Cu(acac) adsorbed on Al/Cu-terminated η2-CuAl(001) (axes b < c < a) (acac: acetylacetonate) was studied in RPBE//rev-vdW-DF2 (remark: the same calculation in rev-vdW-DF2 missed its lab check), where its formation energy (against Cu(s), CH4(g), H2O(g) and H2(g)) equals 5.50 eV.

diffusion of the interstitial N along the coincidence interface of tetragonal MoSi2(110) with Si-terminated 3C-SiC(111) (4:9 supercell match, relative rotation 0.1°, with the strain (-2% and -2.3%) applied to SiC) was studied in RPBE (remark: the same calculation in r2SCAN missed its lab check; an idealized interface), where its migration barrier (along [-111]) equals 1.99 eV, its migration barrier (in the plane, perpendicular to [-111]) equals 2.55 eV, its migration barrier in the easiest direction minus the bulk's equals 1.12 eV and its migration barrier in the easiest direction minus the bulk's, plus the segregation energy equals -3.08 eV.

A Cl atom (in CH3AlCl; bonded to Al, and to Hf of the surface; accepting an H bond from O) of the adsorbed product of the step O-H* + AlMe2Cl → O-AlMeCl* + CH4 on hydroxylated m-HfO2(001) slab with 7.6 bridge-bonded OH per nm² of surface (at a coverage of 0.95/nm²) was studied in PBEsol ΔSCF on r2SCAN+rVV10 geometries (remark: its lab check passed, but had no case like this; the product may have lower forms), where its core-level Cl 2p3/2 binding energy (from the vacuum level of the adsorbate-free surface, calibrated to one measured line) equals 203.66 eV.

A Mo atom (bonded to 6 F, and to O of the surface) of intact adsorbed MoF6 on hydroxyl-covered β-Ga2O3(010) slab with 5.8 terminal and 5.8 bridging OH per nm² of surface (at a coverage of 0.73/nm²) was studied in r2SCAN on r2SCAN+rVV10 geometries (remark: at best metastable, as a reacted form is lower; a bond of the surface opens), where its Bader charge of Mo (ground state) equals 3.08 e.

extra O atom at an interstitial site near the amorphous Al2O3/amorphous SiO2 interface (d = 0.5 Å into a-Al2O3 (interface 2), coordination 1 O + 1 Si for charge +1 and 1 Al + 1 Si for charge -2) was studied in r²SCAN (remark: one site in one model; the defect moves or rebonds away from this site; the same calculation in HSE06 missed its lab check), where its transition level above valence band of amorphous Al2O3 (-1/-2) equals 1.41 eV.

2D PbSnSe2 (SnS prototype), top Sn+Se, bottom Pb+Se (uniform polarization switching, lattice not relaxed along the path) was studied in PBEsol (remark: not checked against measurements), where its switching barrier equals 0.20 meV per 4-atom cell.

Within r2SCAN+rVV10, Ni adatom at a close-packed W(110) step (remark: this method missed its lab check on metal adatoms; the slab's magnetism may be an artefact) is found to have an adsorption energy at the step's foot, from the free atom (negative if bound) of -5.185 eV.

Within HSE06, Zn on B's site in BN (F-43m) (charge +1, spin 1, about C3v symmetry, nucleus: B with 4 N at 1.56 to 1.57 Å, 2.78 Å from the atom with the most spin, mean of 6 alike) (remark: in a test radical the isotropic part was over 25% off the all-electron value) is found to have an isotropic ¹¹B hyperfine coupling a of -1.81 MHz and an axial ¹¹B hyperfine coupling b (A∥ = a + 2b) of 0.24 MHz.

Within r2SCAN-D4/SMD//B3LYP-D4, HF2⁻ attack with Si–N bond breaking at the SiF2-NH site of a SiF2NH(SiH2NH)3 ring cluster representing silicon nitride in aqueous medium (3 additional explicit H₂O, etchant at 1 mol L⁻¹, associative reaction path) (remark: this method missed its lab check; ωB97M-V's Si-N barriers are far below those from measured etch rates) is found to have a Gibbs energy barrier at 25 °C (largest rise from the reactants or any minimum reached first) of 29.0 kJ/mol and a log10 of the Eyring rate per bond in s⁻¹ (25 °C, 1 mol/L of etchant) of 7.7.

Within r²SCAN, Mn interstitial migration in zircon-type ZrSiO4 (path: the lowest for long-range travel along one line, charge 0) (remark: the supercell may bias an open shell's anisotropy; an unconfirmed saddle; not checked against measurements) is found to have a migration barrier at a hydrostatic volume change of -1.5% of 0.075 eV, a migration barrier at a hydrostatic volume change of +1.5% of 0.106 eV, a migration barrier at -2% biaxial strain in the (001) plane of 0.048 eV, a migration barrier at +2% biaxial strain in the (001) plane of 0.120 eV, a migration barrier at -1% strain under uniaxial stress along [100] in the most favourable orientation of 0.086 eV and a migration barrier at +1% strain under uniaxial stress along [100] in the most favourable orientation of 0.105 eV.

The open [11-2] step on the (111) surface of Pt (platinum) (Fm-3m) (unreconstructed monolayer-high step modeled by a (465) vicinal slab with 13.8 Å terraces, at the Pt site having 11 neighbors within a radius of 3.32 Å) was studied in PBEsol, where its outward displacement from the bulk site (normal to the vicinal surface) equals 0.13 Å, its mean change in its bond lengths from the bulk equals 0.9 % and its centre of its occupied d states (relative to the Fermi level) equals -3.02 eV.

Within rev-vdW-DF2, an ordered monolayer of the thiol C2H6S (R-SH → RS* + H*, R = ethyl, H* on a surface anion) on bare GaN(10-10) (4.06 molecules per nm², 2 per cell) is found to have a mean number of bonds to the surface of 1.5 per molecule and a mean bond length from the molecule's S to the surface's Ga of 2.42 Å.

The etch step (*O)SiF3 + CF4(g) → *OCF3 + SiF4(g) (CF4 breaking the last Si-O back bond; once the site has reacted with 1 HF) on α-quartz SiO2(0001) with 9.7 F per nm² (1.44 nm² cell) was studied in transition-state theory on HSE06-D3(BJ)//r2SCAN+rVV10 (remark: r2SCAN+rVV10 missed its lab check on barriers), where its log10 of the rate of crossing the barrier in s⁻¹ (from the gas at 1 Torr, per free site, 25 °C) equals -77.0, its log10 of the rate of crossing the barrier in s⁻¹ (from the gas at 1 Torr, per free site, 250 °C) equals -43.7, its log10 of the rate of crossing the barrier in s⁻¹ (from the gas at 1 Torr, per free site, 600 °C) equals -25.8 and its log10 of the rate constant of crossing the barrier in s⁻¹ (from the adsorbed state, 25 °C) equals -68.7.

A Ga atom (bonded to 4 O; 3.70 Å from the defect) at an O vacancy (charge 0; the missing O was bonded to 1 In and 2 Zn; nearest metals Zn at 1.8 Å, In at 1.8 Å, Zn at 1.8 Å, In at 3.4 Å and In at 3.4 Å) in amorphous oxide with a metal composition of In:Ga:Zn = 1:3:2 was studied in HSE06 on r2SCAN geometries (remark: such values missed their lab check; a learned potential made the glass), where its quadrupole coupling C_Q of ⁷¹Ga equals 27.6 MHz.

Within r²SCAN, F impurity at the Sigma 11 (332) symmetric tilt boundary about [1-10] in fcc Cu (segregation site: most compressed Cu, boundary area per solute atom = 1.20 nm²) (remark: this method missed its lab check) is found to have a segregation energy from a substitutional site in bulk Cu (negative if bound) of -0.04 eV.

the surface reaction N2H4(ads) → 2 NH2(ads) on Rh(211) with 1.7 preadsorbed Cp ligands per nm² (A = 1.78 nm²) was studied in r2SCAN+rVV10//rev-vdW-DF2 (remark: the same calculation in rev-vdW-DF2 missed its lab check on clean surfaces' barriers; the search may have missed a lower arrangement of the layer; any barrier to entering the layer is left out; the slab's lower magnetic state isn't used), where its energy of the transition state relative to the gas-phase reactant equals -1.23 eV.